Relaxed structures from a DFT study of an As vacancy near the interface of HfO2 on In-terminated InAs(001)

They can include metastable forms and reference structures, such as a clean host or a free molecule. Learned potentials proposed many of the starting structures, and made any amorphous part.

A periodic cell (As39H2Hf42In48O95, charge -2, net moment 1 μB), relaxed in r2SCAN:
226
Lattice="12.2171 0 0 0 12.2171 0 -0.5656 0.4822 28.2393" pbc="T T T"
O 0.891 0.738 0.048
In 5.899 3.25 0.222
In 12.048 2.758 0.255
In 8.621 6.883 0.414
In 9.293 11.9 0.449
In 2.864 0.102 0.747
In 2.777 6.504 0.756
As 10.679 7.952 1.606
As 1.225 4.618 1.716
As 7.386 4.884 1.707
As 7.367 10.774 1.785
As 10.381 1.604 1.851
As 4.576 1.661 1.938
As 4.552 8.008 1.855
As 1.315 10.666 2.031
In 11.924 6.215 3.215
In 2.904 3.225 3.272
In 8.864 3.275 3.28
In 9.036 9.267 3.259
In 5.987 0.087 3.449
In 12.007 0.108 3.375
In 5.918 6.315 3.378
In 2.91 9.241 3.505
As 1.37 1.674 4.809
As 10.467 4.703 4.817
As 1.296 7.646 4.842
As 7.474 1.692 4.896
As 4.362 4.765 4.851
As 7.515 7.791 4.861
As 10.461 10.81 4.878
As 4.446 10.799 4.962
In 12.045 3.183 6.344
In 2.856 0.132 6.382
In 8.97 0.121 6.436
In 5.884 3.205 6.381
In 2.832 6.222 6.449
In 8.991 6.232 6.4
In 12.023 9.243 6.359
In 5.979 9.264 6.46
As 10.555 1.636 7.894
As 4.37 1.65 7.891
As 7.421 4.734 7.889
As 4.398 7.749 7.934
As 10.524 7.737 7.929
As 1.374 10.75 7.875
As 1.287 4.707 7.951
As 7.5 10.781 7.992
In 2.848 3.168 9.431
In 9.003 3.207 9.352
In -0.164 12.251 9.4
In 5.847 12.281 9.426
In 5.925 6.242 9.496
In -0.166 6.282 9.543
In 8.986 9.175 9.544
In 2.903 9.289 9.513
As 7.471 1.635 10.783
As 1.277 1.626 10.916
As 4.316 4.732 10.928
As 10.415 4.764 10.96
As 10.675 10.64 10.991
As 1.445 7.728 11.101
As 7.359 7.782 11.1
As 4.497 10.7 11.058
In 8.977 12.217 12.191
In 6.035 3.277 12.27
In 2.905 12.329 12.333
In 11.91 3.156 12.399
In 8.851 6.199 12.598
In -0.026 9.196 12.749
In 3.029 6.3 12.784
In 5.733 9.011 13.011
As 4.484 1.707 13.673
As 10.19 1.681 13.752
As 7.673 10.782 13.885
As 1.19 4.578 13.984
As 7.18 4.758 14.126
As 10.496 7.647 14.187
As 1.516 11.024 14.178
In 5.058 6.482 14.928
In 6.04 12.402 15.079
In 3.046 3.211 15.235
In 11.813 0.444 15.321
In 8.462 2.811 15.475
In 11.5 5.534 15.491
In 9.324 9.562 15.606
O 11.059 10.822 16.047
O 10.034 4.156 16.147
O 3.842 4.976 16.062
In 3.161 10.074 16.094
O 5.159 10.89 16.236
O 6.677 1.723 16.453
O 2.729 1.725 16.619
O -0.157 2.01 16.802
H 8.327 9.341 17.008
O 9.395 1.726 17.19
O 1.554 9.321 17.337
O 10.943 8.361 17.632
O 11.776 5.378 17.694
O 8.45 6.551 17.684
Hf -0.311 10.129 17.746
Hf 10.688 3.239 17.826
O 5.557 6.44 17.813
O 4.099 9.14 17.794
Hf 1.456 1.739 18.035
Hf 3.937 5.345 18.032
Hf 5.704 10.389 18.193
Hf 5.831 1.842 18.266
O 4.712 3.405 18.3
O 0.793 11.974 18.292
Hf 10.242 6.737 18.512
O 7.532 11.421 18.528
O 4.899 12.309 18.5
O 2.274 3.914 18.574
O 10.124 10.939 18.639
O 2.305 6.564 18.707
Hf 9.068 0.53 18.796
Hf 7.068 6.821 18.998
O 6.91 8.912 19.036
Hf 2.563 8.695 19.093
O 0.089 3.11 19.213
O 9.74 4.599 19.175
O 7.537 2.045 19.28
Hf 0.779 5.179 19.417
O 2.578 1.278 19.689
O 10.018 2.133 19.66
O 0.461 9.647 19.69
Hf 8.649 9.982 19.729
O 2.9 10.605 19.778
O 9.054 7.824 19.887
O 11.772 6.873 19.995
O 4.347 5.125 20.09
O 7.226 5.085 20.105
Hf 3.47 3.278 20.229
O 4.312 7.965 20.196
O 5.342 10.492 20.244
Hf 8.457 3.517 20.332
O 5.028 1.927 20.428
Hf 1.226 11.548 20.382
Hf 4.229 12.158 20.462
O 11.718 12.547 20.585
O 8.981 11.873 20.765
O 2.115 4.945 21
Hf 11.527 2.408 21.108
O 1.835 7.89 21.131
Hf -0.061 8.439 21.267
O 10.224 9.574 21.262
O -0.305 4.553 21.409
Hf 3.456 6.532 21.411
O 6.873 7.33 21.482
Hf 5.61 8.931 21.491
O 7.671 9.789 21.705
O 1.222 2.546 21.828
O 2.648 12.196 21.842
O 5.807 12.38 21.895
O 6.961 3.307 22.048
O 9.71 3.257 22.007
Hf 8.873 7.984 22.016
O 8.873 5.882 22.058
Hf 10.572 11.54 22.085
O 0.403 10.489 22.181
O 3.717 2.954 22.287
Hf 6.895 5.33 22.326
O 4.994 5.645 22.525
Hf 5.493 1.994 22.593
O 11.189 1.198 22.721
O 10.852 7.471 22.658
Hf 10.556 5.123 22.815
O 4.23 8.086 22.782
Hf 1.406 4.493 22.887
Hf 7.16 11.437 23.133
Hf 2.315 1.483 23.219
O 5.583 10.142 23.227
O 2.726 5.908 23.321
O 9.037 12.286 23.433
O 0.081 5.669 23.844
Hf 9.84 1.972 23.988
O 8.603 8.08 23.985
O 4.081 1.083 24.097
O 6.691 1.085 24.082
O 11.098 3.54 24.138
O 10.842 10.65 24.054
O 1.875 3.188 24.326
O 6.857 5.371 24.349
O 1.02 0.446 24.355
Hf 4.524 6.172 24.432
Hf 0.728 10.613 24.357
Hf 4.27 9.284 24.55
O 9.826 5.761 24.689
O 0.385 8.608 24.699
O 2.749 10.606 24.713
Hf 10.592 7.848 24.807
O 8.384 3.049 24.884
O 7.757 10.557 24.949
O 5.762 7.842 25.068
O 3.192 7.681 25.258
O 4.132 4.561 25.42
O 10.639 0.976 25.538
Hf 9.608 11.229 25.649
Hf 11.581 4.831 25.727
Hf 7.478 8.611 25.721
Hf 7.001 1.842 25.938
Hf 8.248 4.896 25.882
O 9.71 9.158 26.045
Hf 3.914 12.273 25.992
Hf 1.354 7.389 26.098
O 5.059 10.46 26.05
O 1.371 5.357 26.192
Hf 0.345 1.012 26.299
Hf 2.536 3.684 26.293
O 11.528 6.844 26.259
O 0.228 11.124 26.323
O 2.43 1.462 26.496
O 8.215 0.51 26.641
O 0.266 3.139 26.575
O 8.096 6.78 26.61
O 5.28 1.281 26.692
O 6.902 3.659 26.96
O 10.026 4.358 26.969
H 2.906 6.725 27.395
O 1.029 8.459 27.744
O 6.936 8.919 27.664
O 10.088 11.198 27.664
O 3.5 11.497 27.846
O 3.381 4.077 27.989
In -0.405 10.02 28.165
In 5.177 10.112 28.214

A periodic cell (As39H2Hf42In48O95, charge -1), relaxed in r2SCAN:
226
Lattice="12.2171 0 0 0 12.2171 0 -0.5656 0.4822 28.2393" pbc="T T T"
O 0.877 0.729 0.05
In 5.89 3.241 0.211
In 12.037 2.754 0.264
In 8.621 6.884 0.402
In 9.284 11.908 0.442
In 2.858 0.105 0.739
In 2.77 6.525 0.76
As 10.672 7.959 1.603
As 1.219 4.632 1.705
As 7.375 4.891 1.698
As 7.359 10.783 1.778
As 10.368 1.609 1.856
As 4.566 1.667 1.935
As 4.545 8.026 1.866
As 1.308 10.674 2.03
In 11.923 6.225 3.201
In 9.028 9.283 3.242
In 2.899 3.248 3.25
In 8.859 3.297 3.271
In 5.985 0.097 3.437
In 12.008 0.122 3.368
In 5.918 6.332 3.371
In 2.91 9.271 3.512
As 1.361 1.713 4.795
As 10.47 4.722 4.809
As 4.353 4.787 4.839
As 1.294 7.663 4.832
As 7.468 1.705 4.882
As 7.509 7.819 4.861
As 10.444 10.831 4.862
As 4.438 10.841 4.977
In 5.879 3.227 6.343
In 12.042 3.207 6.345
In 12.016 9.27 6.318
In 2.86 0.207 6.374
In 8.978 0.157 6.422
In 2.826 6.242 6.438
In 9.001 6.261 6.376
In 5.98 9.302 6.455
As 7.46 4.712 7.841
As 1.314 10.844 7.812
As 4.346 1.748 7.911
As 10.546 1.672 7.901
As 10.554 7.749 7.91
As 4.393 7.776 7.92
As 1.284 4.733 7.961
As 7.501 10.832 7.986
In 5.901 0.204 9.386
In 9.012 3.226 9.386
In 5.944 6.199 9.385
In 2.808 9.348 9.375
In -0.181 12.31 9.424
In 2.814 3.234 9.504
In 9.063 9.251 9.481
In -0.187 6.271 9.56
As 7.465 1.709 10.862
As 7.497 7.687 10.932
As 4.37 10.868 10.865
As 1.264 1.659 10.968
As 4.378 4.793 10.973
As 10.398 4.775 11.015
As 1.406 7.827 11.035
As 10.667 10.69 11.009
In 8.886 12.168 12.236
In 3.657 7.046 12.275
In 5.808 9.165 12.33
In 6.036 3.337 12.402
In 2.868 12.367 12.423
In 11.954 3.23 12.487
In 8.836 6.191 12.69
In -0.011 9.265 12.764
As 4.483 1.723 13.74
As 10.187 1.649 13.754
As 7.563 10.58 13.838
As 1.316 4.816 13.862
As 10.561 7.614 14.167
As 1.57 10.94 14.237
As 7.128 4.845 14.287
In 5.995 12.279 15.058
In 2.992 3.321 15.195
In 11.817 0.388 15.323
In 8.468 2.794 15.484
In 11.601 5.48 15.472
In 5.073 6.687 15.539
In 9.405 9.368 15.712
In 3.308 9.57 15.976
O 11.058 10.76 16.025
O 10.079 4.15 16.113
O 3.707 5.103 16.105
O 5.174 10.747 16.227
O 6.736 1.547 16.425
O 2.663 1.806 16.551
O -0.197 1.964 16.804
H 8.198 9.416 16.941
O 9.37 1.757 17.212
O 1.576 9.201 17.347
O 10.869 8.363 17.575
O 11.785 5.386 17.686
O 8.422 6.566 17.669
Hf -0.255 10.106 17.725
Hf 10.681 3.246 17.816
O 5.538 6.406 17.777
O 4.146 9.055 17.889
Hf 1.44 1.735 17.991
O 4.899 3.403 17.998
Hf 3.951 5.17 18.123
Hf 5.861 1.794 18.216
Hf 5.702 10.375 18.186
O 0.779 11.926 18.241
Hf 10.227 6.726 18.497
O 4.876 12.277 18.494
O 2.305 3.814 18.623
O 10.122 10.922 18.609
O 7.526 11.422 18.557
Hf 9.074 0.518 18.801
O 2.317 6.489 18.773
Hf 7.062 6.829 19.005
O 6.935 8.904 19.012
Hf 2.574 8.648 19.114
O 0.082 3.119 19.193
O 9.72 4.601 19.151
O 7.523 2.028 19.303
Hf 0.774 5.207 19.405
O 2.497 1.171 19.664
O 10.018 2.135 19.673
O 0.434 9.634 19.678
Hf 8.661 9.979 19.726
O 2.892 10.545 19.822
O 9.053 7.801 19.884
O 11.768 6.862 19.98
O 4.291 4.912 20.15
O 7.216 5.095 20.099
O 4.362 7.859 20.209
Hf 8.442 3.511 20.327
O 5.335 10.45 20.253
Hf 1.233 11.557 20.343
O 4.889 1.944 20.421
Hf 3.213 3.146 20.442
Hf 4.228 12.118 20.453
O 11.721 12.546 20.568
O 9 11.866 20.755
O 2.051 4.975 21.04
Hf 11.532 2.409 21.085
O 1.842 7.884 21.13
Hf -0.053 8.449 21.272
O 10.225 9.572 21.26
O -0.316 4.511 21.444
Hf 3.452 6.482 21.411
O 6.884 7.326 21.486
Hf 5.601 8.908 21.51
O 1.353 2.562 21.714
O 7.671 9.783 21.705
O 2.652 12.208 21.842
O 5.834 12.391 21.843
O 9.699 3.241 22.006
O 6.952 3.303 22.026
Hf 8.874 7.981 22.016
O 8.866 5.871 22.057
Hf 10.591 11.543 22.078
O 0.408 10.48 22.173
Hf 6.891 5.325 22.325
O 3.733 2.981 22.432
O 4.996 5.667 22.529
Hf 5.499 1.989 22.577
O 10.849 7.463 22.649
O 11.247 1.218 22.716
Hf 10.541 5.119 22.824
O 4.203 8.092 22.788
Hf 1.382 4.513 22.936
Hf 7.167 11.432 23.108
O 5.578 10.154 23.227
Hf 2.319 1.457 23.251
O 2.723 5.898 23.34
O 9.047 12.306 23.393
O 0.06 5.695 23.861
Hf 9.844 1.974 23.964
O 8.603 8.072 23.984
O 10.841 10.659 24.043
O 4.068 1.021 24.099
O 6.684 1.086 24.06
O 11.1 3.547 24.143
O 1.808 3.157 24.334
O 1.018 0.426 24.369
O 6.842 5.355 24.35
Hf 4.527 6.164 24.445
Hf 0.721 10.599 24.36
Hf 4.264 9.277 24.549
O 9.814 5.755 24.696
O 0.378 8.597 24.698
O 2.737 10.585 24.734
Hf 10.588 7.835 24.81
O 8.392 3.043 24.881
O 7.771 10.563 24.927
O 5.766 7.84 25.057
O 3.197 7.669 25.273
O 4.117 4.546 25.421
O 10.635 0.976 25.525
Hf 9.616 11.231 25.65
Hf 11.564 4.829 25.743
Hf 7.477 8.621 25.712
Hf 6.999 1.835 25.922
Hf 8.238 4.89 25.885
O 9.713 9.157 26.039
Hf 3.912 12.255 26.002
Hf 1.35 7.383 26.1
O 5.062 10.451 26.053
O 1.365 5.35 26.185
Hf 0.332 1.01 26.301
Hf 2.526 3.675 26.298
O 11.52 6.841 26.273
O 0.2 11.117 26.321
O 2.423 1.454 26.501
O 8.211 0.506 26.632
O 0.252 3.137 26.592
O 8.086 6.78 26.602
O 5.279 1.274 26.683
O 6.892 3.648 26.954
O 10.01 4.359 26.981
H 2.902 6.716 27.407
O 1.026 8.461 27.742
O 6.938 8.922 27.659
O 10.077 11.197 27.669
O 3.498 11.487 27.858
O 3.366 4.067 27.993
In -0.414 10.019 28.163
In 5.178 10.108 28.213

A periodic cell (As39H2Hf42In48O95, charge +2, net moment 1 μB), relaxed in r2SCAN:
226
Lattice="12.2171 0 0 0 12.2171 0 -0.5656 0.4822 28.2393" pbc="T T T"
O 0.876 0.739 0.055
In 12.033 2.758 0.249
In 5.893 3.26 0.21
In 8.62 6.878 0.411
In 9.29 11.894 0.456
In 2.861 0.106 0.731
In 2.769 6.504 0.75
As 10.673 7.951 1.604
As 1.216 4.617 1.709
As 7.383 4.885 1.706
As 7.361 10.77 1.788
As 10.371 1.607 1.85
As 4.573 1.665 1.923
As 4.54 8.012 1.853
As 1.312 10.677 2.028
In 2.901 3.224 3.235
In 11.907 6.207 3.188
In 9.038 9.273 3.236
In 12.006 0.122 3.349
In 8.86 3.281 3.258
In 5.909 6.324 3.35
In 5.984 0.099 3.423
In 2.909 9.254 3.485
As 1.364 1.689 4.798
As 10.455 4.708 4.816
As 4.358 4.765 4.827
As 1.282 7.655 4.813
As 7.507 7.802 4.842
As 7.468 1.702 4.886
As 10.456 10.826 4.863
As 4.437 10.825 4.953
In 2.839 0.146 6.349
In 5.888 3.229 6.334
In 12.035 3.189 6.312
In 12.032 9.267 6.298
In 8.979 0.148 6.396
In 2.802 6.207 6.378
In 8.959 6.233 6.356
In 5.998 9.305 6.403
As 4.388 7.76 7.846
As 4.353 1.691 7.863
As 10.551 1.652 7.887
As 1.278 4.72 7.94
As 7.41 4.74 7.896
As 10.517 7.752 7.867
As 1.356 10.768 7.865
As 7.504 10.812 7.976
In 5.883 0.16 9.343
In 9.012 3.221 9.328
In 2.816 3.165 9.396
In 5.876 6.283 9.391
In 2.895 9.248 9.389
In -0.183 12.265 9.375
In 11.991 6.283 9.46
In 9.059 9.237 9.456
As 7.472 1.679 10.789
As 1.276 1.626 10.904
As 4.355 4.734 10.924
As 4.374 10.825 10.925
As 10.423 4.773 10.963
As 7.457 7.711 10.985
As 1.329 7.834 11.05
As 10.67 10.673 11.005
In 8.96 12.245 12.189
In 6.037 3.265 12.312
In 2.458 5.874 12.309
In 6.289 9.656 12.259
In 11.891 3.121 12.369
In 2.846 12.382 12.409
In 8.921 6.216 12.622
In -0.049 9.302 12.815
As 4.519 1.688 13.689
As 10.201 1.669 13.757
As 7.79 10.776 14.013
As 1.204 4.437 14.103
As 7.328 4.674 14.127
As 10.559 7.616 14.186
As 1.502 11.065 14.241
In 6.044 12.375 15.107
In 3.203 3.18 15.327
In 11.768 0.436 15.381
In 8.51 2.72 15.536
In 11.498 5.532 15.54
In 5.625 6.245 15.535
In 9.504 9.262 15.921
O 3.911 5.017 16.041
O 10.046 4.136 16.148
O 11.075 10.776 16.059
In 3.091 10.201 16.221
O 5.124 10.879 16.223
O 6.698 1.706 16.448
O 2.742 1.68 16.627
O -0.133 2.038 16.782
H 8.071 9.378 16.869
O 9.45 1.679 17.19
O 1.524 9.299 17.36
O 10.837 8.375 17.559
O 11.776 5.38 17.692
O 5.593 6.392 17.706
O 8.416 6.57 17.671
O 4.087 9.139 17.794
Hf -0.292 10.173 17.803
Hf 10.703 3.234 17.853
Hf 1.455 1.724 18.042
Hf 3.859 5.33 18.079
O 4.689 3.393 18.242
Hf 5.7 10.388 18.207
Hf 5.829 1.844 18.287
O 0.779 11.964 18.265
O 2.269 3.937 18.544
Hf 10.215 6.713 18.536
O 7.522 11.42 18.539
O 4.896 12.307 18.491
O 10.096 10.9 18.63
O 2.28 6.567 18.704
Hf 9.067 0.518 18.828
Hf 7.069 6.826 19.041
O 6.9 8.91 19.035
Hf 2.559 8.688 19.127
O 0.105 3.103 19.21
O 9.744 4.622 19.163
O 7.554 2.054 19.265
Hf 0.758 5.179 19.456
O 2.592 1.312 19.687
O 10.022 2.151 19.652
O 0.448 9.632 19.71
O 2.876 10.629 19.747
Hf 8.623 9.981 19.771
O 9.018 7.798 19.879
O 4.355 5.127 20.049
O 11.754 6.892 19.975
O 7.223 5.082 20.083
Hf 3.457 3.246 20.245
O 4.318 7.944 20.174
O 5.319 10.483 20.239
Hf 8.457 3.521 20.344
O 5.045 1.934 20.401
Hf 1.214 11.515 20.459
Hf 4.225 12.161 20.464
O 11.721 12.54 20.562
O 8.99 11.871 20.759
O 2.133 4.932 20.993
Hf 11.534 2.392 21.12
O 1.834 7.881 21.124
Hf -0.069 8.43 21.305
O 10.215 9.552 21.258
O -0.299 4.56 21.386
Hf 3.462 6.527 21.425
O 6.864 7.317 21.466
Hf 5.607 8.929 21.502
O 7.662 9.783 21.711
O 1.23 2.541 21.826
O 2.645 12.186 21.841
O 5.795 12.381 21.894
O 9.722 3.25 21.999
O 6.972 3.302 22.036
O 8.869 5.863 22.041
Hf 8.865 7.966 22.035
Hf 10.56 11.529 22.11
O 0.398 10.473 22.184
O 3.725 2.936 22.274
Hf 6.896 5.317 22.354
O 4.99 5.622 22.517
Hf 5.502 1.985 22.608
O 11.189 1.178 22.715
O 10.843 7.452 22.657
Hf 10.555 5.112 22.817
O 4.224 8.076 22.768
Hf 1.409 4.489 22.894
Hf 2.311 1.478 23.243
O 5.568 10.135 23.223
Hf 7.139 11.437 23.178
O 2.726 5.901 23.318
O 9.025 12.284 23.416
O 0.08 5.662 23.836
Hf 9.84 1.963 23.997
O 8.591 8.066 23.986
O 4.08 1.081 24.096
O 6.683 1.077 24.094
O 11.109 3.526 24.124
O 10.834 10.646 24.055
O 1.881 3.183 24.325
O 1.011 0.439 24.359
O 6.847 5.361 24.357
Hf 4.525 6.156 24.441
Hf 0.721 10.605 24.399
Hf 4.261 9.273 24.558
O 9.824 5.746 24.682
O 0.372 8.595 24.692
O 2.742 10.598 24.721
Hf 10.584 7.836 24.823
O 8.381 3.04 24.883
O 7.752 10.55 24.96
O 5.757 7.832 25.06
O 3.189 7.666 25.251
O 4.135 4.548 25.428
O 10.633 0.964 25.54
Hf 11.585 4.821 25.722
Hf 7.466 8.6 25.731
Hf 9.605 11.219 25.671
Hf 8.257 4.884 25.896
Hf 7.003 1.839 25.956
O 9.702 9.147 26.05
O 5.057 10.45 26.048
Hf 3.916 12.265 26.002
Hf 1.351 7.381 26.097
O 1.372 5.35 26.184
Hf 0.338 1.014 26.309
Hf 2.536 3.679 26.303
O 11.525 6.83 26.262
O 0.218 11.117 26.334
O 2.426 1.452 26.503
O 8.214 0.498 26.649
O 0.266 3.133 26.575
O 8.099 6.773 26.609
O 5.277 1.28 26.697
O 6.911 3.654 26.972
O 10.028 4.346 26.967
H 2.906 6.724 27.394
O 1.022 8.453 27.743
O 6.923 8.906 27.67
O 10.084 11.184 27.679
O 3.504 11.489 27.852
O 3.37 4.085 28.001
In -0.406 10.008 28.175
In 5.174 10.107 28.212

A periodic cell (As39H2Hf42In48O95, charge +1), relaxed in r2SCAN:
226
Lattice="12.2171 0 0 0 12.2171 0 -0.5656 0.4822 28.2393" pbc="T T T"
O 0.872 0.738 0.047
In 12.03 2.759 0.243
In 5.895 3.256 0.204
In 8.619 6.879 0.408
In 9.288 11.895 0.451
In 2.861 0.112 0.721
In 2.767 6.506 0.752
As 10.673 7.951 1.604
As 1.214 4.617 1.71
As 7.381 4.884 1.706
As 7.362 10.771 1.79
As 10.372 1.606 1.851
As 4.572 1.665 1.923
As 4.54 8.012 1.856
As 1.315 10.679 2.023
In 2.9 3.223 3.241
In 11.906 6.208 3.194
In 9.037 9.27 3.241
In 8.86 3.279 3.264
In 5.981 0.097 3.428
In 12.007 0.119 3.354
In 5.907 6.321 3.357
In 2.906 9.255 3.489
As 1.365 1.686 4.804
As 10.456 4.707 4.821
As 4.356 4.761 4.835
As 1.281 7.653 4.82
As 7.506 7.8 4.848
As 7.468 1.699 4.891
As 10.457 10.822 4.867
As 4.437 10.822 4.958
In 5.888 3.225 6.348
In 12.037 3.186 6.325
In 12.028 9.26 6.313
In 2.843 0.147 6.362
In 8.977 0.141 6.409
In 2.799 6.203 6.394
In 8.959 6.23 6.369
In 5.997 9.302 6.417
As 10.548 1.65 7.893
As 4.357 1.686 7.88
As 7.408 4.738 7.905
As 10.515 7.745 7.882
As 4.389 7.753 7.856
As 1.358 10.765 7.869
As 1.278 4.713 7.957
As 7.504 10.806 7.989
In 9.006 3.216 9.346
In 2.824 3.163 9.423
In 5.872 6.277 9.417
In 2.896 9.247 9.402
In -0.183 12.261 9.383
In 5.892 12.375 9.373
In 11.982 6.269 9.487
In 9.048 9.22 9.482
As 7.468 1.686 10.818
As 1.277 1.616 10.914
As 4.387 10.807 10.939
As 4.376 4.714 10.95
As 10.397 4.774 10.985
As 7.464 7.683 11.013
As 1.335 7.823 11.049
As 10.665 10.669 11.005
In 8.966 12.246 12.205
In 2.51 5.904 12.344
In 6.267 9.599 12.31
In 11.882 3.119 12.367
In 6.092 3.298 12.389
In 2.848 12.36 12.417
In 8.84 6.125 12.704
In -0.053 9.287 12.807
As 4.517 1.683 13.682
As 10.206 1.673 13.774
As 7.79 10.775 14.014
As 1.203 4.438 14.078
As 10.542 7.605 14.162
As 1.521 11.009 14.236
As 7.168 4.774 14.272
In 6.028 12.36 15.109
In 3.206 3.195 15.312
In 11.792 0.419 15.365
In 5.19 6.653 15.383
In 8.481 2.796 15.505
In 11.525 5.557 15.532
In 9.515 9.252 15.912
O 11.091 10.765 16.049
O 10.081 4.151 16.123
O 3.808 5.04 16.058
In 3.177 9.95 16.096
O 5.144 10.837 16.222
O 6.681 1.682 16.447
O 2.734 1.711 16.623
O -0.145 2.005 16.791
H 8.101 9.389 16.881
O 9.412 1.723 17.179
O 1.549 9.274 17.35
O 10.853 8.375 17.56
O 11.792 5.393 17.689
O 5.555 6.44 17.685
O 8.434 6.581 17.654
Hf 10.701 3.238 17.828
O 4.112 9.099 17.813
Hf -0.261 10.168 17.787
Hf 1.458 1.733 18.04
Hf 3.898 5.322 18.067
O 4.702 3.393 18.238
Hf 5.702 10.387 18.199
Hf 5.831 1.838 18.275
O 0.782 11.959 18.271
Hf 10.222 6.72 18.535
O 7.526 11.422 18.531
O 4.899 12.301 18.491
O 2.273 3.915 18.568
O 10.107 10.911 18.611
O 2.3 6.553 18.721
Hf 9.068 0.526 18.802
Hf 7.052 6.827 18.977
O 6.915 8.909 19.018
O 9.747 4.623 19.147
Hf 2.568 8.682 19.126
O 0.097 3.107 19.2
O 7.548 2.054 19.268
Hf 0.771 5.18 19.443
O 10.021 2.15 19.644
O 2.58 1.279 19.687
O 0.456 9.636 19.702
Hf 8.638 9.986 19.75
O 2.89 10.61 19.763
O 9.032 7.809 19.876
O 11.764 6.893 19.977
O 4.361 5.105 20.07
O 7.229 5.099 20.064
Hf 3.452 3.249 20.25
O 4.327 7.938 20.189
O 5.333 10.477 20.241
Hf 8.457 3.529 20.326
O 5.032 1.929 20.407
Hf 1.228 11.532 20.432
Hf 4.233 12.152 20.461
O 11.726 12.544 20.562
O 8.998 11.876 20.743
O 2.129 4.937 21
Hf 11.534 2.398 21.106
O 1.839 7.883 21.129
Hf -0.062 8.436 21.295
O 10.223 9.562 21.253
O -0.298 4.559 21.387
Hf 3.464 6.521 21.422
O 6.87 7.326 21.483
Hf 5.61 8.926 21.506
O 7.669 9.791 21.705
O 1.238 2.544 21.813
O 2.654 12.186 21.844
O 5.806 12.381 21.89
O 6.969 3.311 22.021
O 9.72 3.253 21.99
O 8.874 5.868 22.034
Hf 8.868 7.973 22.021
Hf 10.569 11.536 22.092
O 0.405 10.483 22.178
O 3.727 2.943 22.286
Hf 6.898 5.328 22.335
O 4.993 5.63 22.523
Hf 5.506 1.99 22.595
O 11.197 1.187 22.71
O 10.848 7.459 22.652
Hf 10.557 5.116 22.809
O 4.225 8.079 22.779
Hf 1.409 4.49 22.893
Hf 2.318 1.479 23.231
O 5.575 10.138 23.227
Hf 7.149 11.436 23.16
O 2.728 5.901 23.323
O 9.031 12.288 23.405
O 0.081 5.666 23.834
Hf 9.84 1.967 23.982
O 8.598 8.072 23.981
O 10.838 10.65 24.047
O 4.083 1.079 24.096
O 6.69 1.084 24.085
O 11.107 3.531 24.121
O 1.878 3.182 24.325
O 6.857 5.366 24.345
O 1.019 0.443 24.357
Hf 4.527 6.162 24.439
Hf 0.724 10.609 24.38
Hf 4.264 9.277 24.557
O 9.826 5.751 24.678
O 0.379 8.601 24.69
O 2.744 10.6 24.722
Hf 10.588 7.84 24.811
O 8.386 3.044 24.879
O 7.76 10.555 24.955
O 5.761 7.836 25.064
O 3.193 7.671 25.259
O 4.137 4.554 25.429
O 10.634 0.97 25.53
Hf 11.584 4.825 25.717
Hf 7.474 8.606 25.723
Hf 9.612 11.223 25.661
Hf 7.005 1.842 25.946
Hf 8.255 4.89 25.883
O 9.71 9.152 26.045
O 5.062 10.457 26.047
Hf 3.919 12.269 25.996
Hf 1.352 7.385 26.095
O 1.373 5.353 26.183
Hf 0.338 1.017 26.298
Hf 2.537 3.682 26.298
O 11.527 6.834 26.256
O 0.214 11.121 26.325
O 2.427 1.453 26.508
O 8.216 0.503 26.645
O 0.266 3.137 26.572
O 8.1 6.776 26.607
O 5.28 1.285 26.694
O 6.909 3.658 26.963
O 10.03 4.35 26.965
H 2.905 6.725 27.398
O 1.022 8.457 27.742
O 6.929 8.911 27.666
O 10.084 11.188 27.674
O 3.506 11.491 27.849
O 3.37 4.08 27.999
In -0.406 10.015 28.166
In 5.177 10.11 28.209
